Task: estimate the HSE06 result for germanium incorporated on the phosphorus sublattice in Al4P3N [P-43m] (substituted fraction x = 1/12) (remark: doubtful).
Answer: total magnetic moment per cell 0.999 μB

Task: estimate the LDA result for In4O3Te3(010) [Cm] (film thickness 4.2 Å).
Answer: CBM depth below vacuum 4.18 eV

Q: What does MACE-MPA-0 (machine-learned potential) give for ordered In0.5Ga0.25Al0.25N [Pm]?
A: The volume is 13.4 Å3/atom.

Task: estimate the AM05 result for In5GaSbAs5 [Cm].
Answer: formation energy referenced to the Cm phases of In5GaAs6 and In5GaSb6 10.09 meV per atom

Task: estimate the r²SCAN result for GaAlPSb [R3m] (remark: doubtful: it includes the strain energy of another functional's geometry).
Answer: E_f -0.39 eV atom⁻¹

Q: What does r²SCAN give for zinc incorporated on the tin sublattice in SnCuAg [I4/mmm] (doped with 10% zinc)?
A: The unit cell dimension a is 4.134 Å, the lattice constant c is 12.72 Å, the average of the 9 shortest interatomic distances from the doping site is 2.725 Å and the relative change in volume per atom is -1.709 %.

Task: estimate the PET-OMAD-S (machine-learned potential) result for BiPb4Hf4Sr4As [P1].
Answer: E_f -0.38 eV atom⁻¹

Task: estimate the r2SCAN+rVV10 result for In4ScY7N12 [I4/mmm].
Answer: E_f -1.35 eV atom⁻¹